Computed values

| crystal | symmetry | case | functional | remark | result |
|---|---|---|---|---|---|
| HgSnSe | P3m1 | (01-12)-oriented surface, terminated by Se over Sn and, on the other side, terminated by Hg over Sn | r2SCAN+rVV10 | - | mean surface energy 0.35 J/m²; mean tensile surface stress averaged over directions 0.6 N/m |
| α-quartz GeO2 | P3121 | Hf on Ge's site next to a vacancy of O | HSE06 | - | metastable transition level above valence band (+2/+1) 3.66 eV; metastable transition level below conduction band (+2/+1) 1.81 eV; metastable transition level above valence band (+1/0) 2.93 eV; metastable transition level below conduction band (+1/0) 2.54 eV |
| SrLaInO4 | Pca21 | substitutional nitrogen on the oxygen site (N_O), under growth conditions most conducive to the defect, on the 4a site at (0.03, 0.95, 0.69) | r2SCAN with HSE06 band edges | further charges may be stable | formation energy with Fermi level in mid gap 2.56 eV |
| Sr3InP3 | Pnma | (001) surface, ending in Sr over Sr and P, from the bulk band edges | r2SCAN+rVV10 | - | electron affinity 1.34 eV |
| Fe2B7 | Pbam | (110) surface, ending in 4 B over 4 B and, on the other side, ending in FeB3 over Fe2B2 | r²SCAN | - | mean surface energy 3.05 J/m²; mean tensile surface stress averaged over directions 4.5 N/m |
| gallium(III) antimonide | - | Li_i migration, q=+1 | HSE06 | - | migration barrier (in all three dimensions) 0.40 eV |
| CaZn2 | P63/mmc | dilute limit of Mo doping | r²SCAN | it replaces Zn; with a chemical potential of -0.34 eV for the replaced atom | heat of solution from its element 1.61 eV |
| Ca2ZnSi2O7 | P-421m | (110) surface, ending in half a plane of Zn over 2 O, from the bulk band edges | r²SCAN | - | electron affinity 1.73 eV |
| SrCo2Ge2 | I4/mmm | (001)-oriented surface, terminated by a half-occupied layer of Sr over Ge | r²SCAN | - | surface energy 1.05 J/m² |
| Zr10Si7 | P-31m | (0001) surface, ending in half a plane of Zr over Zr3Si3 | r²SCAN | - | work function 3.18 eV |
| BaHfF6 | Cmme | F vacancy, site 16o at 0.19 0.13 0.75, in the growth that favours it most | r2SCAN with HSE06 band edges | further charges may be stable | formation energy with Fermi level in mid gap -1.71 eV |
| Y3NiPt2Zn3 | P-62m | (10-10)-oriented surface, terminated by Zn over YNiZn | r²SCAN | - | work function 3.81 eV |
| Ba2MgH6 | P-3m1 | (10-10)-oriented surface, terminated by BaH over 2 H, from the bulk band edges | r²SCAN | - | ionization potential 3.25 eV |
| Ba4MgSi2N6 | Fddd | self-trapped electron | r²SCAN | no self-trapped carrier was found | trapping energy 0.00 eV |
| SrVHTeO6 | P21/c | (100)-oriented surface, terminated by SrHO over O | r²SCAN | - | outer atoms move out from slab middle (Sr) -0.29 Å; outer atoms move out from slab middle (O) 0.10 Å; outer atoms move out from slab middle (H) -0.59 Å |
| ZrCo4Zn | F-43m | (100)-oriented surface, terminated by a half-occupied layer of Zn over 2 Co | r²SCAN | - | tensile surface stress averaged over directions 2.3 N/m |
| Ti3P-type Nb3Si | P42/n | dilute limit of Sb doping | r²SCAN | it replaces Si | heat of solution at saturation 1.02 eV; change of volume 9.6 Å³ per solute atom |
| MgAl2TiO6 | R3 | Co on Mg's site | r2SCAN with HSE06 band edges | - | emission width at 300 K (electron capture at charge +2) 0.59 eV |
| zinc monoxide | - | vacancy–silicon complex (V_O–Si_Zn) | r²SCAN | Si_Zn–v_O(+4) may not be converged | transition level above valence band (+4/+2) 0.44 eV |
| β-Ga2O3 | C2/m | Be on Ga's site next to a vacancy of Ga | HSE06 | Be_Ga–v_Ga can rearrange into a lower defect | metastable transition level above valence band (-1/-2) 1.67 eV; metastable transition level below conduction band (-1/-2) 2.52 eV |
| CaF2 | Fm-3m | Y on Ca's site next to Y on Ca's site | HSE06 | - | metastable transition level above valence band (+2/+1) 8.22 eV; metastable transition level below conduction band (+2/+1) 1.23 eV |
| caesium hexafluorocobaltate(IV) | Fm-3m | (110)-oriented surface, terminated by 2 F over Cs2CoF2, from the bulk band edges | r2SCAN+U | - | ionization potential 8.19 eV |
| YB2C | Pbam | neutral yttrium vacancy (V_Y), under yttrium-rich conditions | r²SCAN | - | formation energy 4.04 eV |
| wurtzite AlN | P63mc | interstitial H next to interstitial H | HSE06 | - | transition level above valence band (+2/0) 2.30 eV; transition level below conduction band (+2/0) 3.30 eV; transition level above valence band (0/-2) 4.21 eV; transition level below conduction band (0/-2) 1.38 eV |